DFT results

[DFT (r2SCAN)] NaLaTiO4 [P4/nmm], no spin: theoretical energy band gap = 3.02 eV